Calculated properties

compound	space group	system	method	result	measured
Y2O2Se	P-3m1	-	PET-OMat-S+D3(BJ) (machine-learned potential)	average volume per atom 17.1 Å³/atom	-
h-boron nitride	P6<sub>3</sub>/mmc, no. 194	P = 4.5 GPa	rev-vdW-DF2	electron band mass 0.41 m_e	-
Be1 S1 Se2 Zn2	P3m1, no. 156	-	DFT (PBEsol)	electron band mass 0.16 m_e	-
CuMnVF6	P42nm	-	DFT (r2SCAN)	average volume per atom 12.4 Å³/atom	-
L10 PtZn	-	-	DFT (PBE)	average DOS within approximately ±0.2 eV of the Fermi level 0.227 states/eV per atom; mean Fermi speed 11.22 10⁵ m/s; G<sub>VRH</sub> 64.25 GPa; modulus of elasticity (Hill average) 171.8 GPa; elastic stiffness constant C<sub>11</sub> 293.0 GPa; elastic stiffness constant C<sub>12</sub> 96.16 GPa	-
Ge3 Si5	Pm, no. 6	-	DFT (PBE)	a-axis lattice constant 6.789 Å; b 3.920 Å; lattice constant c 12.95 Å; crystallographic density D<sub>x</sub> 3.454 g/cm3; average nearest-neighbor distance 2.393 Å; ∠(a, c) of the conventional cell 90.00 degrees	-
chalcopyrite CGSe	-	+1.6% isotropic strain within the (001) plane	PBEsol0	theoretical energy band gap 1.82 eV	unstrained CuGaSe2 (chalcopyrite, I-42d): band gap = 1.67 eV (direct)
Mg1 O2 Zn1	Cm, no. 8	-1.2% strain applied along the [010] axis	SevenNet-0 (machine-learned potential)	strain energy per atom 0.665 meV/atom; axial stress under uniaxial loading (tensile positive) -1.450 GPa	-
δ-tungsten mononitride	P-6m2, no. 187	-0.5% strain applied along the [1-100] axis	DFT (PBEsol)	a-axis lattice constant 2.837 Å; lattice constant c 2.883 Å; crystallographic density D<sub>x</sub> 16.30 g/cm3; average nearest-neighbor distance 2.182 Å; minimum distance from W to its nearest neighbors 2.182 Å; maximum distance from W to its first-shell neighbors 2.185 Å	unstrained WN (hexagonal, P-6m2): density = 15940 kg/m³, or 15.94 g/cm³; unstrained WN (simple hexagonal, P-6m2): a = 2.893, c = 2.826 Å (298 K)
As3 B1 Ga2	P3m1, no. 156	-	DFT (r2SCAN)	theoretical energy band gap 0.32 eV	-
Al1 Ga2 Sb3	Imm2, no. 44	P = 3 GPa	PET-MAD-S 1.6+D3(BJ) (machine-learned potential)	lowest ω<sub>opt</sub>(Γ) (< 0 if imaginary) 53.33 cm-1	-
Ga2 In2 Sr1	Imm2, no. 44	-0.8% isotropic strain within the (010) plane	SevenNet-l3i5 (machine-learned potential)	strain energy per atom 0.340 meV/atom; average in-plane stress (tensile positive) -0.269 GPa	-